First-principles data

According to DFT-PBEsol, WVS2Se2 (space group P3m1) has an electronic density of states near the Fermi level (within about 0.4 eV) of 0.305 states/eV per atom, a spin polarization near EF of -17.63 % and a highest spin magnetic moment among all atomic sites of 0.854 μ_B.

At the DFT-PBEsol level, a neutral Ti vacancy (site 3 of 3) in Ti6InAlC2 (space group P4/mmm) (30-atom cell) (remark: doubtful: the average over energy may be far from the value at the Fermi level itself, and can even change the other way) shows an electronic density of states near the Fermi level (within about 0.4 eV) of 0.662 states/eV per atom.

According to DFT-PBE, ZrReSi (space group P31m) has an electronic density of states near the Fermi level (within about 0.4 eV) of 0.274 states/eV per atom.

At the PBE+D3(BJ) level, V_Nb⁰ (next to 6 Se) in Nb₂W₂S₃Se₅ (space group P3m1) (supercell size: 36 atoms) shows an electronic density of states near the Fermi level (within about 0.4 eV) of 0.346 states/eV per atom.

At the DFT-PBEsol level, a neutral As vacancy (next to 3 B and 1 In) in InGaBAs3 (space group P3m1) (24-atom cell) shows an electronic density of states near the Fermi level (within about 0.4 eV) of 0.127 states/eV per atom.

At the DFT (LDA) level, Hf₂Zr₃N₅ (space group Immm) shows an electronic density of states near the Fermi level (within about 0.4 eV) of 0.301 states/eV per atom.

According to DFT (r2SCAN), Fe substituting for Mg in Mg3CuO4 (space group Pm-3m) (1 in 12) has an electronic density of states near the Fermi level (within about 0.4 eV) of 0.201 states/eV per atom, a spin polarization near EF of -39.48 % and a highest spin magnetic moment among all atomic sites of 3.964 μ_B.

At the r2SCAN+SOC level, Nb_V⁰ in Nb₂V₂CN₃ (space group Imm2) (supercell size: 32 atoms) (remark: doubtful) shows an electronic density of states near the Fermi level (within about 0.4 eV) of 0.408 states/eV per atom.

According to DFT-PBE, Li₂AuGa (space group F-43m) has an electronic density of states near the Fermi level (within about 0.4 eV) of 0.295 states/eV per atom.

At the DFT-PBE level, Co_Ni⁰ (site 1 of 2) in CoNi₃Si₈ (space group Pmmm) (supercell size: 24 atoms) shows an electronic density of states near the Fermi level (within about 0.4 eV) of 0.172 states/eV per atom.

According to DFT (r2SCAN), titanium mononitride (TiN) has an electronic density of states near the Fermi level (within about 0.4 eV) of 0.412 states/eV per atom.

According to r2SCAN+D3(BJ), Hf_Ti in TiNb₂N₃ (space group P2₁/m) (substituted fraction x = 1/4) has an electronic density of states near the Fermi level (within about 0.4 eV) of 0.363 states/eV per atom.

According to DFT (LDA), Ga substituting for Al in Heusler TiRu2Al (space group Fm-3m) (1 in 8) (remark: doubtful) has an electronic density of states near the Fermi level (within about 0.4 eV) of 0.711 states/eV per atom.

At the DFT-PBE level, N_C in rocksalt tantalum monocarbide (space group Fm-3m) (substituted fraction x = 1/16) shows an electronic density of states near the Fermi level (within about 0.4 eV) of 0.303 states/eV per atom.

At the DFT (r2SCAN) level, Sb_Nb in TaNbC₂ (space group P-6m2) (substituted fraction x = 1/8) (remark: doubtful) shows an electronic density of states near the Fermi level (within about 0.4 eV) of 0.323 states/eV per atom.

At the DFT (r2SCAN) level, Bi substituting for Si (site 3 of 3) in Pt2Pd2GeSi3 (space group Pm) (under -1.6% of biaxial strain in the (001) plane (on the ordered crystal's own axes), 8.33% Bi) shows an electronic density of states near the Fermi level (within about 0.4 eV) of 0.303 states/eV per atom.

At the WC level, alpha-scandium shows an electronic density of states near the Fermi level (within about 0.4 eV) of 1.643 states/eV per atom.

At the rev-vdW-DF2 level, W₂MoReS₈ (space group Pmm2) shows an electronic density of states near the Fermi level (within about 0.4 eV) of 0.231 states/eV per atom.

According to r2SCAN+SOC, Pb_Ti in HfTiN₂ (space group Pmmn) (substituted fraction x = 1/8) has an electronic density of states near the Fermi level (within about 0.4 eV) of 0.325 states/eV per atom.

At the RPBE level, Hf₄ZrSc₃Si₄Ge₄ (space group Cm) shows an electronic density of states near the Fermi level (within about 0.4 eV) of 0.430 states/eV per atom.

At the optB86b-vdW level, orthorhombic platinum silicide(010) (film 7.3 angstroms in thickness) shows an electronic density of states near the Fermi level (within about 0.4 eV) of 0.415 states/eV per atom.

At the DFT-PBEsol level, Si₄C₃Ge (space group P-4m2) shows an electronic density of states near the Fermi level (within about 0.4 eV) of 0.173 states/eV per atom.

At the DFT-PBE level, LiFeP (space group P4/nmm) shows an electronic density of states near the Fermi level (within about 0.4 eV) of 0.490 states/eV per atom.

At the DFT (r2SCAN) level, SrTiTe₃ (space group P6₃/mmc) shows an electronic density of states near the Fermi level (within about 0.4 eV) of 0.413 states/eV per atom.

According to DFT-PBE, the (110) facet of molybdenum monoboride (MoB) (space group I4₁/amd) (film 6.6 angstroms in thickness) has an electronic density of states near the Fermi level (within about 0.4 eV) of 0.511 states/eV per atom.

At the AM05 level, HfZr₃Mn₈ (space group P3m1) shows an electronic density of states near the Fermi level (within about 0.4 eV) of 1.305 states/eV per atom, a spin polarization near EF of 11.64 % and a highest spin magnetic moment among all atomic sites of 0.797 μ_B.

At the revPBE level, Fe₃CoPd₄Ni₄ (space group Pmm2) shows an electronic density of states near the Fermi level (within about 0.4 eV) of 0.785 states/eV per atom, a spin polarization near EF of -62.19 % and a highest spin magnetic moment among all atomic sites of 3.083 μ_B.

At the SCAN level, HfTi₂C₃ (space group Immm) shows an electronic density of states near the Fermi level (within about 0.4 eV) of 0.139 states/eV per atom.

According to DFT (r2SCAN), Si₅C₃Ge₂ (space group R3m) has an electronic density of states near the Fermi level (within about 0.4 eV) of 0.164 states/eV per atom.

At the DFT (LDA) level, W_Mo (site 2 of 2) in molybdenum mononitride (MoN) (space group P6₃/mmc) (substituted fraction x = 1/16) shows an electronic density of states near the Fermi level (within about 0.4 eV) of 0.416 states/eV per atom.

At the DFT (r2SCAN) level, Bᵢ⁰ in tungsten semicarbide (W₂C) (space group P-31m) (supercell size: 27 atoms) shows an electronic density of states near the Fermi level (within about 0.4 eV) of 0.491 states/eV per atom.

At the DFT-PBE level, NbWMoSi₆ (space group Fmm2) shows an electronic density of states near the Fermi level (within about 0.4 eV) of 0.264 states/eV per atom.